## Y/Ta co-substituted Pca2₁ Hf0.5Zr0.5O2 (Y on 6.25% of cation sites, Ta on 6.25% of cation sites), (001) film, 0% biaxial strain, Hf14Zr14Y2Ta2O64 SQS cell, single domain, axis 1 = long axis, axis 3 ∥ P (fluorite reference)
r²SCAN+rVV10 results
clamped-ion piezoelectric coefficient e33: 0.64 C/m2
ion-relaxation contribution to e33: -2.18 C/m2
clamped-ion elastic modulus C33: 437 GPa

## polar orthorhombic (Pca21) HfO2 with Mg on 3.12% of the cation sites and compensating vacancies on 1.56% of the O sites, (111) film at -3% biaxial strain, one quasi-random Hf31MgO63 cell, single domain, axis 1 the long one and 3 along the polarization as counted from fluorite
r²SCAN+rVV10 results
clamped-ion piezoelectric coefficient e33: 0.58 C/m2
ion-relaxation contribution to e33: -2.51 C/m2
clamped-ion elastic modulus C33: 482 GPa

## wurtzite GaN with Sc on 41.7% of the cation sites, stress-free, one quasi-random Ga28Sc20N48 cell, single domain
r²SCAN+rVV10 results
clamped-ion piezoelectric coefficient e33: -0.86 C/m2
ion-relaxation contribution to e33: 2.85 C/m2
clamped-ion elastic modulus C33: 336 GPa

## wurtzite Ga0.75Sc0.25N with Y on 16.7% of the cation sites, stress-free, one quasi-random Ga28Sc12Y8N48 cell, single domain
r²SCAN+rVV10 results
clamped-ion piezoelectric coefficient e33: -0.79 C/m2
ion-relaxation contribution to e33: 3.08 C/m2
clamped-ion elastic modulus C33: 325 GPa